Computed values

DFT-LDA predicts that the (101̄0) surface of In₅AlAs₆ in P31m (6.4 Å film) has a calculated lowest direct bandgap of 1.142 eV.
HSE06 hybrid DFT gives a Sb_Ge center in Au₃Cu₂Ge in P4/mmm (1 in 4) (remark: doubtful) a DOS within ~0.4 eV of E_F of 0.297 states/eV per atom.
r2SCAN meta-GGA predicts that the (010) surface of GaAl₃P₂Sb₂ in Cm (6.2 Å film) has an E_surf of 0.7 J/m².
HSE06 hybrid DFT predicts that Au3Ag2Zn2 in C2/m has a calculated band gap E_g of 0.0 eV.
r2SCAN meta-GGA gives a N_O center (site 2 of 2) in LiLa₂AuO₂Te₂ in P4̄m2 (1 in 8) a ΔE_sub of 4.5 eV.
HSEsol predicts that the (100) surface of CaCoMnGe₂ in I4̄m2 (5.9 Å film) (remark: doubtful) has a workfunction of 3.7 eV.
r2SCAN meta-GGA predicts that a (101̄0) surface slab of HfZr₂C₃ (about 11 Å thick ({211} on the underlying cubic axes)) has a workfunction of 3.5 eV.
DFT (PBEsol) gives Re substituting for Fe in DyFe4Cu3O12 in Im-3 (1 in 8) a lattice parameter a of 7.150 Å, an average distance from the dopant site to its 6 nearest neighbors of 1.914 Å and a change in average atomic volume of 2.683 %.
DFT (PBEsol) predicts that Fe6PdNi5 in Cmmm has an E_form of 0.0 eV per atom.
r2SCAN+rVV10 gives Mo₃WO₈F₈ in Imm2 an E_form of -2.5 eV per atom.
r2SCAN meta-GGA predicts that a V_Ag× center (site 4 of 4) in AgAl in I4mm (24-atom cell) has a DOS within ~0.4 eV of E_F of 0.354 states/eV per atom.
DFT (PBEsol) predicts that the (110) surface of BaSr₄Ca₈ in C2/m (15.5 Å film) has a workfunction of 2.7 eV.
r2SCAN meta-GGA gives TaV₅C₄ in C2/m a minimum nearest-neighbour distance of 1.998 Å.
HSEsol predicts that a Cu_Ti center (12-fold site) in Ti₅Te₄ in I4/m (1 in 15) has a DOS within ~0.4 eV of E_F of 0.490 states/eV per atom.
HISS+SOC predicts that the (100) surface of YCoSn in Pnma (3.6 Å film) (remark: doubtful: this k-mesh is coarse for a metal) has an E_vac − E_VBM of 3.8 eV.
r2SCAN meta-GGA gives a Te_Se× center in a sheet of Sb₂SeTe₂ (20-atom cell) (remark: doubtful) an E_vac − E_CBM of 4.5 eV.
r2SCAN+rVV10 gives the (010) surface of double perovskite La₂ZnTiO₆ (8.4 Å film) an E_vac − E_VBM of 6.1 eV.
r2SCAN meta-GGA predicts that Zn₃SSeTe in Imm2 has a cell volume per atom of 23 Å³ per atom.
PBEsol+DMFT gives a Pt_Ni center (site 2 of 2) in kagome-staircase Ni₃V₂O₈ (1 in 6) a max. long-lived d moment (PM state) of 1.846 μB and an instantaneous d-shell moment (maximum over sites) of 1.894 μB.
SOGGA predicts that an Au_Pd center in PdF₄ in I4₁md (1 in 8) has a net spin magnetic moment per cell of 0.999 μB and a maximum site-projected spin moment of 0.359 μB.
BEEF-vdW gives the (110) surface of IrNiCu₄ in P4/mmm (9.2 Å film) a DOS within ~0.2 eV of E_F of 1.063 states/eV per atom.
HSE06 hybrid DFT predicts that a Br_S center (site 2 of 2) in Y₆As₂PS₃ in P1̄ (1 in 9) has a ΔE_sub of 2.2 eV.
r2SCAN meta-GGA gives In substituting for Sn in Nb3Mo3SnGe in R3 (1 in 4) a ΔE_sub of 0.6 eV.
optB88-vdW gives a Bi_Te center in 1T-SiTe₂ in P3̄m1 (1 in 36) (remark: doubtful: it includes the strain energy of another functional's geometry) a ΔE_sub of 0.5 eV.